First-principles data

crystal	symmetry	case	method	nearest-neighbour P–Ce distance, charge state -1 [Å]	magnitude of the P displacement from its lattice site for defect charge -1 [Å]
ceria (CeO2)	Fm-3m	P on O's site	DFT (r2SCAN)	2.56	0.00